WC predicts that tetragonal MgLa<sub>3</sub>Al<sub>2</sub> (110) in P4/mmm (7.9 Å film) (remark: doubtful: it includes the strain energy of another functional's geometry) has a surface energy σ of 1.0 J m-2.
GGA-PBEsol predicts that the (010) surface of Li2NbO3 in C2/m (13.2 Å film) has a surface energy σ of 1.7 J m-2.
GGA-PBEsol predicts that orthorhombic V<sub>2</sub>MoB<sub>4</sub> (100) in Immm (6.0 Å film) has a surface energy σ of 3.8 J m-2.
MACE-MPA-0 (machine-learned potential) predicts that monoclinic Rb<sub>4</sub>NiO<sub>4</sub> (010) in C2/m (6.3 Å film) has a surface energy σ of 0.3 J m-2.
r²SCAN gives the (10-11) surface of V7Co6 in R-3m (11.9 Å film) a surface energy σ of 3.3 J m-2.
r²SCAN+SOC predicts that orthorhombic Pb<sub>2</sub>CdSSe<sub>2</sub> (100) in Imm2 (10.3 Å film) (remark: doubtful: it includes the strain energy of another functional's geometry) has a surface energy σ of 0.5 J m-2.
optB88-vdW gives orthorhombic La<sub>2</sub>IrPd (010) in Amm2 (3.9 Å film) (remark: doubtful: it includes the strain energy of another functional's geometry) a surface energy σ of 1.3 J m-2.
GGA-PBEsol predicts that the (010) surface of NbNiGe in Pnma (3.7 Å film) has a surface energy σ of 2.2 J m-2.
r²SCAN gives hexagonal Na<sub>2</sub>AgAuTe<sub>2</sub> (11-20) in P-6m2 (4.7 Å film) a surface energy σ of 0.4 J m-2.
GGA-PBEsol predicts that tetragonal TiSiC<sub>2</sub> (100) in P-4m2 (4.8 Å film) has a surface energy σ of 2.2 J m-2.
r²SCAN gives the (111) surface of L12 MnPd3 in Pm-3m (11.1 Å film) (remark: doubtful: it includes the strain energy of another functional's geometry) a surface energy σ of 1.5 J m-2.
r²SCAN predicts that rhombohedral Mn<sub>2</sub>FeCo (11-20) in R3m (6.1 Å film) has a surface energy σ of 2.0 J m-2.
MACE-MPA-0 (machine-learned potential) gives monoclinic YScO<sub>4</sub> (010) in Cm (7.1 Å film) a surface energy σ of 1.1 J m-2.
MACE-MPA-0 (machine-learned potential) gives tetragonal Ba<sub>2</sub>InO<sub>3</sub>F (100) in P4/nmm (8.3 Å film) a surface energy σ of 0.7 J m-2.
HSE predicts that orthorhombic In<sub>2</sub>Te (100) in Cmcm (4.3 Å film) (remark: doubtful: it includes the strain energy of another functional's geometry) has a surface energy σ of 0.3 J m-2.
PET-OMat-S (machine-learned potential) predicts that cubic IrIn<sub>2</sub> (110) in Fm-3m (8.9 Å film) has a surface energy σ of 0.9 J m-2.
r²SCAN+SOC predicts that the (110) surface of V2Ir3Al in P4/mmm (7.9 Å film) has a surface energy σ of 2.9 J m-2.
r²SCAN gives hexagonal MgIrGe (10-10) in P-62m (22.8 Å film) a surface energy σ of 1.7 J m-2.
r²SCAN gives rhombohedral Ag<sub>6</sub>InAl (11-20) in R-3 (11.5 Å film) a surface energy σ of 0.8 J m-2.
r²SCAN gives the (100) surface of Na2AgPO4 in I-42m (4.8 Å film) a surface energy σ of 0.5 J m-2.
HSE predicts that the (001) surface of Mg6Pt5Ag in P2/m (20.5 Å film) (remark: doubtful: it includes the strain energy of another functional's geometry) has a surface energy σ of 1.3 J m-2.
GGA-PBEsol predicts that the (100) surface of Sc4AsS3 in I4/mmm (7.8 Å film) has a surface energy σ of 0.6 J m-2.
PET-OMat-S (machine-learned potential) gives rhombohedral Au<sub>2</sub>In<sub>2</sub>SnBi (11-20) in R3m (9.3 Å film) a surface energy σ of 0.4 J m-2.
WC predicts that tetragonal Au<sub>5</sub>Sn<sub>4</sub> (001) in I4/m (8.1 Å film) (remark: doubtful: it includes the strain energy of another functional's geometry) has a surface energy σ of 0.7 J m-2.